[RPBE] diffusion of the pair of substitutional Mo and a vacancy on Ti sites along the (011) twin boundary in C54 TiSi2, with a the shortest axis and c the longest (remark: not checked against measurements): point-defect segregation energy from bulk TiSi₂ (negative if exothermic) = -0.33 eV